Calculated properties

Compound  Symmetry  System  Functional  Remark  Result
non-crystalline In-Zn oxide of metal composition In:Zn = 1:1  -  O atom (of a hydroxyl; neighbours In at 2.08 Å (which has 5 O), In at 2.32 Å (6 O), In at 2.39 Å (6 O); H at 1.013 Å; 1.01 Å from the defect) at interstitial H (charge +1; as a hydroxyl; nearest metals Zn at 2.5 Å, In at 2.6 Å, In at 2.6 Å, In at 2.7 Å and In at 3.1 Å), convolved with a 1 eV broadening function, energies calibrated on the observed peak of ZnO  r²SCAN with half a core hole  such values missed their lab check; a learned potential made the glass; includes a lasting rearrangement of the glass  oxygen K-edge photoabsorption onset (defined by σ reaching 0.25 Mb) 532.28 eV; O K-edge absorption centroid position in the 528–548 eV window 540.08 eV; E_peak (O K-edge XAS, peak 1 of 2) 535.4 eV; absorption peak position E_peak at the O K edge (peak 2 of 2) 542.0 eV
amorphous phase of In-Ga-Zn-O with 2:3:1 cation stoichiometry  -  H atom (neighbours Ga at 1.61 Å (which has 3 O), In at 2.42 Å (5 O); nearest O at 2.61 and 2.77 Å) at an O vacancy holding one H (charge +1; as H on metal; the missing O was bonded to 2 In, 1 Ga and 1 Zn; nearest metals Ga at 2.1 Å, In at 2.2 Å, Zn at 2.3 Å, In at 2.9 Å and Ga at 3.5 Å)  HSE06 on r²SCAN geometries  such values missed their lab check, which had only other elements; a learned potential made the glass  ²H NMR quadrupolar coupling parameter C_Q 0.063 MHz; quadrupolar asymmetry 0.17
the reaction SiClN(CH3)2* → SiN(CH3)2* + Cl* on Ni/Si-terminated NiSi(010) (axes b < a < c)  -  -  harmonic transition-state theory on r²SCAN+rVV10//rev-vdW-DF2  the same calculation in rev-vdW-DF2 missed its lab check on barriers  log10 of the forward rate coefficient in s⁻¹ at 200 °C 4.5; log10 of the forward rate coefficient in s⁻¹ at 300 °C 6.0; log10 of the forward rate coefficient in s⁻¹ at 400 °C 7.0; log10 of the reverse rate constant in s⁻¹ at 300 °C, per site at unit coverages 6.1
interstitial H near the interface of HfO2 on Ga-terminated GaAs(001)  -  4.4 Å into the amorphous HfO2 from interface 2, the lower cation-terminated (001) face of GaAs against HfO2, bonded to 1 O at charge +1, bonded to 2 Hf at charge -1  DFT-HSE06  one site in one model  total spin magnetization in charge state +1 0.00 Bohr magnetons; shortest bond length of the H atom, to O, charge state +1 0.967 Å; intrinsic atomic orbital (IAO) partial charge of H in charge state +1 0.38 e
amorphous SiO2 with 4.1 OH per nm²  -  reaction O-H* + O-Al(acac)2* → (O)2Al(acac)* + Hacac (later ligand exchange; following O-H* + Al(acac)3 → O-Al(acac)2* + Hacac; the grafted Al is bonded to one O of the surface), 1.45 nm² cell  r²SCAN+rVV10  one patch of a glass that a learned potential made  energy of the slab's highest occupied state with respect to vacuum prior to reaction -6.10 eV; energy of the slab's lowest unoccupied state relative to the vacuum level before reaction -2.33 eV; Δμz per cell at the TS relative to the surface before reaction (z along the outward normal) -0.04 e Å; TS partial charge on the reacting H atom (Hirshfeld partitioning) 0.11 e
interstitial H near the interface of Si2N2O on Si(001)  -  5.6 Å into the Si from interface 1, bonded to 2 Si at charge +1, bonded to 1 Si at charge -1  DFT-HSE06  one site in one model  total spin magnetization in charge state +1 0.00 Bohr magnetons; shortest bond length of the H atom, to Si, charge state +1 1.597 Å; intrinsic atomic orbital (IAO) partial charge of H in charge state +1 -0.13 e
cleavage of the SbH(NiPr2)–H bond in gas-phase SbH2(NiPr2)  -  -  B2GP-PLYP-D3(BJ)//ωB97X-D3(BJ)  not checked against measurements  ΔE_diss(0 K) 2.50 eV
reaction TaCp(CO)4* + H* → Ta(CO)4* + CpH* on N-terminated ε-TaN(10-11)  -  -  optB88-vdW//rev-vdW-DF2  the same calculation in rev-vdW-DF2 missed its lab check; only an estimate, as no saddle converged  activation energy relative to the separately adsorbed reactants 0.80 eV
SiH2I2* → SiHI2* + H* on F-precovered, Si-terminated TaSi2(10-12) (15.7 F/nm²)  -  1.53 nm² surface supercell  harmonic transition-state theory on rev-vdW-DF2  this method missed its lab check on clean surfaces' barriers; the surface itself rearranges; it may split as it lands; the layer has a lower arrangement that the search missed; the layer rearranges into a lower form than its reference; the search may have missed a lower arrangement of the layer; may include a further rebuilding of the surface  log10 of the forward rate coefficient in s⁻¹ at 200 °C 0.0; log10 of the forward rate coefficient in s⁻¹ at 300 °C 2.1; log10 of the forward rate coefficient in s⁻¹ at 400 °C 3.6
HfCpCl3 adsorbed on Hf/N-terminated HfN(100)  -  -  rev-vdW-DF2  this method missed its lab check on binding energies  free energy of adsorption with harmonic vibrational contributions at 200 °C and 10 Pa -1.95 eV; free energy of adsorption with harmonic vibrational contributions at 300 °C and 10 Pa -1.65 eV; free energy of adsorption with harmonic vibrational contributions at 400 °C and 10 Pa -1.34 eV
WC (tungsten monocarbide)  P-6m2  free-standing (0001) nanofilm (thickness 0.71 nm), 5-atomic-layer slab, W termination on both surfaces, ordered O overlayer adsorbed on the upper one at a coverage of 6.8 atoms/nm², 300 K, current ∥ [11-20]  DFT-r2SCAN  not checked against measurements  ballistic conductance per unit width G/W 3.91 G₀/nm; area-specific ballistic conductance G_bal/A 0.427 ×10¹⁵ S/m²; (G_bal/A)/(G_bal/A)_bulk 1.61; ratio of electrical conductivity to that of the bulk for a common constant relaxation time 1.52; ballistic conductance ratio G/G_clean (same crystallographic direction) 0.825
the reaction Si3H8* → SiH3SiH2SiH2* + H* on Si-terminated Mo3Si(110) precovered with 3.7 N(CH3)2 per nm²  -  1.35 nm² cell  optB88-vdW//rev-vdW-DF2  the same calculation in rev-vdW-DF2 missed its lab check on clean surfaces' barriers; the layer rearranges into a higher form than its reference, and a lower one may exist; the search may have missed a lower arrangement of the layer  Ea,rev (from separately adsorbed products) 0.50 eV; ETS − E(gas-phase reactant) -1.17 eV; difference in gas-referenced transition-state energy between the covered and clean surfaces (covered − clean) 0.62 eV